1. amorphous SiO2 with 4.1 OH per nm², band of the rock of CH3 bonded to Si (the highest in wavenumber of 3 such; 2 modes per cell) at the reacting site after the step O-H* + SiMe3(NMe2) → O-SiMe2(NMe2)* + CH4, 1.5 nm² cell: r²SCAN+rVV10 (remark: not checked against measurements; one small patch, and a learned potential made the glass; noisy force constants; the product may have lower forms) integrated IR absorption intensity per cell, polarised along the surface normal 30 km/mol
2. Si (001) (2×1 phase, H-capped elsewhere), band of the antisymmetric deformation of SiH3 bonded to Ge (4 modes per cell) at the reacting site after the step Si2H6(g) → SiH3* + SiH3* (at neighbouring atoms of two dimers in one row (bare Ge and bare Ge)), 2.4 nm² supercell: r²SCAN+rVV10 (remark: not checked against measurements; this method's intensities are noisy on Si and Ge, and weak ones by twofold or more; the product may have lower forms) integrated IR absorption intensity per cell, polarised along the surface normal 6.9 km/mol